{"compound": "rhombohedral ordered In0.4Ga0.6As0.8Sb0.2", "space_group": "R3m", "method": "r2SCAN+SOC", "mean atomic volume [Å³ per atom]": 26.3}
{"compound": "ZrTi3F8", "space_group": "R3m", "method": "RPA@r2SCAN", "enthalpy of formation [eV atom⁻¹]": -2.91}
{"compound": "tetragonal ordered SrS0.5Se0.5", "space_group": "P4/mmm", "method": "HSE06", "computed energy band gap [eV]": 3.26}
{"compound": "monoclinic ordered Cs0.5Rb0.5AsH", "space_group": "Cm", "method": "HSE06", "computed energy band gap [eV]": 1.06}
{"compound": "orthorhombic CuYBaSe3", "space_group": "Cmcm", "system": "-3% biaxial strain in the (001) plane, other dimensions held", "method": "PBEsol", "lowest zone-centre optic mode frequency (negative when imaginary) [1/cm]": 49.38}
{"compound": "monoclinic Ca2O2Cl3", "space_group": "C2/m", "system": "-1% uniaxial strain along [100]", "method": "HSE06", "remark": "without LO-TO splitting", "highest-frequency Γ mode without LO–TO splitting [1/cm]": 1229}
{"compound": "tetragonal Lu2SiSe", "space_group": "P4/mmm", "method": "PBEsol", "second-order elastic constant C13 [GPa]": 18.38, "second-order elastic constant C33 [GPa]": 217.9, "second-order elastic constant C44 [GPa]": 37.18, "free-carrier plasma energy averaged over all directions [eV]": 3.287, "ab-plane unscreened plasma frequency [eV]": 3.230, "Drude plasma energy ħω_p along the c axis [eV]": 3.398}
{"compound": "monoclinic Zn3Mg3S2Se4", "space_group": "Cm", "system": "+2% uniaxial strain along [010]", "method": "HSE06", "lowest zone-centre optic mode frequency (negative when imaginary) [1/cm]": 55.59}
{"compound": "orthorhombic Pd2WTi3", "space_group": "Cmmm", "system": "at 3 GPa", "method": "PBEsol", "remark": "without LO-TO splitting", "highest-frequency Γ mode without LO–TO splitting [1/cm]": 268}
{"compound": "SrAu2ZnGa", "space_group": "I-4m2", "method": "PBEsol", "computed energy band gap [eV]": 0.00}
{"compound": "m-hafnium oxide", "system": "+3% uniaxial strain along [001], other dimensions held", "method": "r2SCAN", "remark": "doubtful: two programs disagree under PBEsol", "⟨d_NN⟩ [Å]": 2.070, "shortest center-to-vertex distance in the O coordination polyhedron [Å]": 2.036}
{"compound": "TiTaGaC", "space_group": "P-3m1", "system": "-3% biaxial strain in the (0001) plane", "method": "r2SCAN", "cell length a [Å]": 2.993, "cell length c [Å]": 13.75, "density [g cm⁻³]": 9.666, "⟨d_NN⟩ [Å]": 2.286, "shortest center-to-vertex distance in the Ta coordination polyhedron [Å]": 2.152, "distance from Ta to its farthest first-shell neighbor [Å]": 2.152}